Calculated properties

According to RPBE on r2SCAN geometries, copper impurity atoms dissolved in CoSi2 in Fm-3m, cubic (rich limits set by the pure elements or spontaneous vacancies, ignoring other compounds) (remark: not checked against measurements; a lower, disordered structure isn't counted; this route is in doubt) has an equilibrium activation energy for diffusion by the interstitial mechanism, relative to its most stable site (Co-rich limit) of 2.64 eV and an equilibrium activation energy for diffusion by the interstitial mechanism, relative to its most stable site (Si-rich limit) of 3.34 eV.

According to optB86b-vdW on r2SCAN geometries, gallium impurity atoms dissolved in NiSi in Pnma, orthorhombic (rich limits set by the pure elements or spontaneous vacancies, ignoring other compounds) (remark: not checked against measurements) has an equilibrium activation energy for diffusion by the interstitial mechanism, relative to its most stable site (Ni-rich limit) of 4.82 eV and an equilibrium activation energy for diffusion by the interstitial mechanism, relative to its most stable site (Si-rich limit) of 3.84 eV.

According to optB86b-vdW on r2SCAN geometries, tungsten impurity atoms dissolved in Ta2N in P-31m, trigonal (rich limits set by the pure elements or spontaneous vacancies, ignoring other compounds) (remark: not checked against measurements; a lower, disordered structure isn't counted; this route is in doubt) has an equilibrium activation energy for diffusion by the interstitial mechanism, relative to its most stable site (Ta-rich limit) of 8.37 eV and an equilibrium activation energy for diffusion by the interstitial mechanism, relative to its most stable site (N-rich limit) of 9.91 eV.

According to r²SCAN, molybdenum impurity atoms dissolved in WC in P-6m2, hexagonal (rich limits set by the pure elements or spontaneous vacancies, ignoring other compounds) (remark: not checked against measurements) has an equilibrium activation energy for diffusion by the interstitial mechanism, relative to its most stable site (W-rich limit) of 13.47 eV and an equilibrium activation energy for diffusion by the interstitial mechanism, relative to its most stable site (C-rich limit) of 13.93 eV.

At the optB86b-vdW on r2SCAN geometries level, aluminum impurity atoms dissolved in TaC in Fm-3m, cubic (rich limits set by the pure elements or spontaneous vacancies, ignoring other compounds) (remark: not checked against measurements) shows an equilibrium activation energy for diffusion by the interstitial mechanism, relative to its most stable site (Ta-rich limit) of 9.63 eV and an equilibrium activation energy for diffusion by the interstitial mechanism, relative to its most stable site (C-rich limit) of 10.22 eV.

At the r²SCAN level, titanium impurity atoms dissolved in MoSi2 in I4/mmm, tetragonal (rich limits set by the pure elements or spontaneous vacancies, ignoring other compounds) (remark: not checked against measurements; may not be converged with the cell's size; this route is in doubt) shows an equilibrium activation energy for diffusion by the interstitial mechanism, relative to its most stable site (Mo-rich limit) of 6.89 eV and an equilibrium activation energy for diffusion by the interstitial mechanism, relative to its most stable site (Si-rich limit) of 8.01 eV.

At the PBEsol on r2SCAN geometries level, titanium impurity atoms dissolved in W2C in P-31m, trigonal (rich limits set by the pure elements or spontaneous vacancies, ignoring other compounds) (remark: not checked against measurements) shows an equilibrium activation energy for diffusion by the interstitial mechanism, relative to its most stable site (W-rich limit) of 7.41 eV and an equilibrium activation energy for diffusion by the interstitial mechanism, relative to its most stable site (C-rich limit) of 7.52 eV.

At the PBEsol on r2SCAN geometries level, dissolved Ti in ZrN in Fm-3m (rich limits set by the pure elements or spontaneous vacancies, ignoring other compounds) (remark: not checked against measurements) shows an equilibrium activation energy for diffusion by the interstitial mechanism, relative to its most stable site (Zr-rich limit) of 8.79 eV and an equilibrium activation energy for diffusion by the interstitial mechanism, relative to its most stable site (N-rich limit) of 11.76 eV.

According to optB86b-vdW on r2SCAN geometries, ruthenium impurity atoms dissolved in Ta4N3 in I4/mmm, tetragonal (an ordered alloy, rich limits set by the pure elements or spontaneous vacancies, ignoring other compounds) (remark: not checked against measurements; this route is in doubt) has an equilibrium activation energy for diffusion by the interstitial mechanism, relative to its most stable site (Ta-rich limit) of 6.66 eV and an equilibrium activation energy for diffusion by the interstitial mechanism, relative to its most stable site (N-rich limit) of 7.45 eV.

At the optB86b-vdW on r2SCAN geometries level, tungsten impurity atoms dissolved in TiSi2 in Fddd, orthorhombic (rich limits set by the pure elements or spontaneous vacancies, ignoring other compounds) (remark: not checked against measurements) shows an equilibrium activation energy for diffusion by the interstitial mechanism, relative to its most stable site (Ti-rich limit) of 3.81 eV and an equilibrium activation energy for diffusion by the interstitial mechanism, relative to its most stable site (Si-rich limit) of 5.46 eV.

According to r²SCAN, silicon impurity atoms dissolved in Ta in Im-3m, cubic (remark: this method missed its lab check) has an equilibrium interstitial diffusion activation energy Q, measured from its lowest-energy site of 3.26 eV.

According to r²SCAN, platinum impurity atoms dissolved in Ti5Si3 in P63/mcm, hexagonal (rich limits set by the pure elements or spontaneous vacancies, ignoring other compounds) (remark: not checked against measurements; a lower electronic state may exist) has an equilibrium activation energy for diffusion by the interstitial mechanism, relative to its most stable site (Ti-rich limit) of 2.37 eV and an equilibrium activation energy for diffusion by the interstitial mechanism, relative to its most stable site (Si-rich limit) of 1.53 eV.